According to ωB97M-V//ωB97X-D3(BJ), the gas-phase dissociation SeCl(OSiMe3) → Se(OSiMe3) + Cl (remark: not checked against measurements) has a bond dissociation energy (BDE) at 0 K of 2.63 eV. At the DD-r2SCAN level, a substitutional Pd impurity in C (carbon) (Fd-3m) (spin-polarized, total moment 1 μB at charge state +1 and 2 μB at charge state 0) (remark: the spin is unsure; such values missed their lab check) shows a photon energy of vertical emission on electron capture at charge +1, if radiative of 2.99 eV, a vertical absorption energy for exciting an electron from the defect at charge 0 to the conduction band of 3.49 eV, a vertical PL energy, valence band hole captured by the defect at q = 0 of 2.09 eV and a vertical photoionization energy for hole emission from charge state +1 of 2.60 eV. At the HSE06 ΔSCF on r2SCAN+rVV10 geometries level, a C atom (in C4H12N2Sn; bonded to 3 H and N; one of 4 alike) of the adsorbed product of the step O-H* + O-Sn(NMe2)3* → (O)2Sn(NMe2)2* + HNMe2 (earlier: Sn(NMe2)4 binds at O-H and loses NMe2 as HNMe2) on hydroxylated β-Ga2O3(010) surface with 5.8 terminal and 5.8 bridging OH groups per nm² (coverage = 0.73/nm2) (remark: its lab check passed, but had no case like this; the product may have lower forms) shows a binding energy E_b of the carbon 1s level with respect to the vacuum level of the surface without adsorbates (calibrated to one measured line) of 290.02 eV. At the r2SCAN level, an O atom (bonded to 1 In and 3 Zn; 3.09 Å from the defect) at an O vacancy (charge 0; the missing O was bonded to 3 In and 2 Zn; nearest metals Zn at 1.6 Å, In at 1.9 Å, In at 2.4 Å, Zn at 2.4 Å and In at 2.7 Å) in amorphous In-Zn oxide (In:Zn = 1:2) (remark: such values missed their lab check; a learned potential made the glass; includes a lasting rearrangement of the glass) shows a ¹⁷O quadrupole coupling C_Q (eQV_zz/h) of -1.80 MHz and a quadrupolar asymmetry of 0.81. At the r2SCAN on r2SCAN+rVV10 geometries level, intact adsorbed ZnEt2 on β-Si3N4 (10-10) surface without adsorbates (coverage = 0.76/nm2) (remark: at best metastable, as a reacted form is lower) shows a vacuum-level shift upon adsorption (vs. the adsorbate-free surface) of -0.05 eV. At the r2SCAN+rVV10 level, an Er dopant on a Cd site in CdTe (cadmium telluride) shows a Bader charge of the Er atom in charge state +1 of 1.77 e. According to ωB97X-D3(BJ), the transition state of the gas-phase protolysis NbBr5 + CH3CH(CH3)OH → Nb(CH3CH(CH3)O)Br4 + HBr (singlet path) has a Nb-Br distance (breaking bond) of 2.90 Å, a Nb-Br Mayer bond order (breaking bond) of 0.55, a H-O distance (breaking bond) of 1.38 Å, a H-O Mayer bond order (breaking bond) of 0.23, a Nb-O distance (forming bond) of 1.96 Å and a Mayer bond order of the incipient Nb···O bond of 0.76. According to optB88-vdW//rev-vdW-DF2, the elementary step Al(C2H5)I* → AlI* + C2H5* on the Al-terminated D0₂₃-ZrAl3(110) slab (remark: the same calculation in rev-vdW-DF2 missed its lab check) has a barrier height from the adsorbed reactant to the transition state of 0.46 eV.